Computed values

* baddeleyite-type hafnia, interstitial hydrogen paired with hafnium-site titanium (H_i–Ti_Hf): PBE0 E_bind (Ti_Hf⁰ + H_i⁺ → (Ti_Hf-H_i)⁺, positive if bound) 0.19 eV, E_bind (Ti_Hf⁻ + H_i⁺ → (Ti_Hf-H_i)⁰, positive if bound) 0.60 eV, E_bind (Ti_Hf⁻ + H_i⁻ → (Ti_Hf-H_i)²⁻, positive if bound) -0.08 eV, E_bind (Ti_Hf²⁻ + H_i⁻ → (Ti_Hf-H_i)³⁻, positive if bound) -0.25 eV